PtS8Zr3 [No. 166]
functional: r2SCAN
electron effective mass: 0.44 electron masses

Li5P3Zr [No. 15]
functional: LDA
remark: doubtful
electron effective mass: 0.49 electron masses

CaO6Sn2Sr [No. 123]
functional: LDA
electron effective mass: 0.20 electron masses

Sc2AlN3 [C2/m]
functional: PBEsol
electron effective mass: 0.27 electron masses

cubic O3SrZr [No. 221]
functional: PBEsol
electron effective mass: 0.47 electron masses

MnI2 [C2/m], -1.6% uniaxial strain along [010]
functional: rev-vdW-DF2
remark: doubtful
electron effective mass: 1.54 electron masses

ordered In0.5Ga0.5N [No. 31]
functional: r2SCAN
electron effective mass: 0.08 electron masses

MgS6Se2Zn7 [No. 156], biaxially strained by -3% in the (0001) plane
functional: PBEsol
electron effective mass: 0.16 electron masses